Calculated properties

ScNi2Si2 in I4/mmm
functional: DFT (PBEsol)
room-temperature resistivity: 15.2 μΩ-cm

BaAg2Zn3 in P6/mmm
functional: DFT (r2SCAN)
room-temperature resistivity: 33.8 μΩ-cm

Sc5P4Se in I4/m
functional: DFT (r2SCAN)
room-temperature resistivity: 14.7 μΩ-cm

LiHf3H8 in Pm-3m
functional: DFT (r2SCAN)
room-temperature resistivity: 21.7 μΩ-cm

Ta4Ga2C in C2/m
functional: DFT (r2SCAN)
room-temperature resistivity: 26.7 μΩ-cm

Hf3InC2 MAX phase
functional: DFT (r2SCAN)
room-temperature resistivity: 17.4 μΩ-cm

Zr4N3 in R-3m
functional: DFT (r2SCAN)
room-temperature resistivity: 62.8 μΩ-cm

DyZrSn in P4/nmm
functional: DFT (r2SCAN)
room-temperature resistivity: 55.3 μΩ-cm